[optB88-vdW//r²SCAN+rVV10] bare Cu(111) slab, (cyclopentadienyl)tris(dimethylamido)hafnium adsorbed, 0.88 nm² of surface per supercell (remark: not checked against measurements; crowded by its periodic images): molecular adsorption energy (negative if bound) = -1.01 eV
[rev-vdW-DF2//r²SCAN+rVV10] amorphous HfO2 with 6.7×10¹⁴ OH/cm², chlorotrimethylsilane adsorbed, 1.19 nm² of surface per supercell (remark: not checked against measurements; one patch of a glass that a learned potential made): molecular adsorption energy (negative if bound) = -0.71 eV
[rev-vdW-DF2//r²SCAN+rVV10] bare Co(0001) slab, tetrakis(dimethylamido)hafnium adsorbed on a full inhibitor layer of butanethiol (bound by BuSH → C4H9S* + ½ H2; 6.1 per nm²), 1.47 nm² of surface per supercell (remark: not checked against measurements): molecular adsorption energy (negative if bound) = -0.43 eV
[r²SCAN+rVV10] wz-CoO(0001) with 5.7 bridging OH nm⁻², as a model of the native oxide on cobalt, MoCl5 adsorbed on a full inhibitor layer of acetylacetone (enol) (bound by Hacac + OH* → C5H7O2* + H2O; 2.8 per nm²), less one molecule per cell,, 1.40 nm² of surface per supercell (remark: not checked against measurements; a surface atom is drawn up, over an unknown barrier; includes a rearrangement of the surface): molecular adsorption energy (negative if bound) = -4.58 eV
[r²SCAN+rVV10] bare Ru(0001) slab, TiCl4 adsorbed on a full inhibitor layer of bis(dimethylamino)dimethylsilane (bound by SiMe2(NMe2)2 → SiC6H17N2* + ½ H2; 1.9 per nm²), less one molecule per cell,, 1.57 nm² of surface per supercell (remark: not checked against measurements): molecular adsorption energy (negative if bound) = -3.52 eV
[rev-vdW-DF2//r²SCAN+rVV10] model SiOCH: methylated a-SiO2, 2.8 Si-CH3 nm⁻², 1.4 OH nm⁻², (1-ethyl-1,4-cyclohexadiene)(ethylbenzene)ruthenium adsorbed on a full inhibitor layer of acetic acid (bound by AcOH + OH* → C2H3O2* + H2O; 0.7 per nm²), 1.45 nm² of surface per supercell (remark: not checked against measurements; crowded by its periodic images; one patch of a glass that a learned potential made; the slab may have a lower form): molecular adsorption energy (negative if bound) = -0.73 eV
[r²SCAN+rVV10] bare W(110) slab, trimethylaluminium adsorbed on a full inhibitor layer of acetic acid (bound by AcOH → C2H3O2* + ½ H2; 7.4 per nm²), less one molecule per cell,, 1.48 nm² of surface per supercell (remark: not checked against measurements; a better pose may have been missed; the inhibitors move aside, over an unknown barrier): molecular adsorption energy (negative if bound) = -0.44 eV
[optB88-vdW//r²SCAN+rVV10] bare Mo(110) slab, MoCl5 adsorbed on a full inhibitor layer of acetone (bound by acetone → C3H5O* + ½ H2; 4.6 per nm²), less one molecule per cell,, 1.54 nm² of surface per supercell (remark: not checked against measurements; the inhibitors move aside, over an unknown barrier): molecular adsorption energy (negative if bound) = -4.42 eV